KB3C5 [Amm2]
functional: SevenNet-l3i5 (machine-learned potential)
remark: without LO-TO splitting
highest-frequency Γ mode without LO–TO splitting: 1352 1/cm

rhombohedral barium aluminum hafnium oxide (BaAl2HfO6) [R32]
functional: r2SCAN+rVV10
theoretical minimum direct band gap: 3.637 eV